- loss of one H atom from adsorbed CH<sub>2</sub>CH to the Al/Ir-terminated IrAl(110) surface, leaving CH<sub>2</sub>C* and H*: rev-vdW-DF2 C-H distance in the transition state (breaking bond) 1.51 Å, magnitude of the transition state's imaginary frequency (rigid slab) 646 cm-1, net Bader charge on the adsorbate in the transition state -0.85 e, zero-point correction to the forward barrier -0.12 eV